Simulation summary

According to r2SCAN, a (10-10)-oriented TiPt2Ga surface (space group P63/mmc, #194) (3.6 Å thick film) has a work function of 4.40 eV.

According to PET-OMat-S+D3(BJ) (machine-learned potential), a neutral Mg vacancy in Sr2MgZnBi4 (space group C2) (32-atom cell, from the pure elements) has a formation energy of 0.94 eV.

According to HSE06, La2Pd3AuSb4 (space group P-4m2, #115) has a density of states within about 0.4 eV of the Fermi level of 0.299 states/eV per atom.

At the HSE06 level, a sheet of In3GaTe2Se2 (remark: doubtful) shows an electron affinity of 4.17 eV.

According to PBEsol, the point defect Vac_Sn^{0} (site 2 of 3) in Ba2Au3Sn4As (space group P-4m2, #115) (30-atom supercell, referenced to the pure elements) (remark: doubtful) has a formation energy of 1.36 eV.

At the HSE06 level, a (11-20)-oriented Al4PAsSb2 surface (space group P3m1, #156) (4.1 Å thick film) shows an electron affinity of 3.54 eV.

At the r²SCAN+rVV10 level, a (100)-oriented VNiGe surface (space group P21/m, #11) (10.9 Å thick film) shows a surface energy of 2.05 J/m2.

According to r2SCAN, a (10-10)-oriented CaSn2Te3 surface (space group P-3m1, #164) (11.6 Å thick film) has a surface energy of 0.39 J/m2.

According to PBEsol, Cs2NaLiTe2 (space group P-4m2, #115) has a lattice constant a of 5.148 Å, a lattice constant c of 8.326 Å, a density of 4.146 g/cm³, a mean distance to the nearest neighbour of 3.294 Å and a mean distance from Te to its 4 nearest neighbours of 3.027 Å.

At the PBEsol level, a (110)-oriented Heusler TiCo2Sn surface (4.2 Å thick film) shows a density of states within about 0.2 eV of the Fermi level of 1.043 states/eV per atom and a largest spin moment on one atom of 0.000 μB.

At the vdW-DF-C09 level, the (10-10) surface of YScIr (space group P-62m) (12.2 Å film) shows a work function of 2.28 eV.

According to r²SCAN+D3(BJ), a 2D sheet of Cu2VS4 (space group P-42m, #111) (2L) has a work function of 6.13 eV.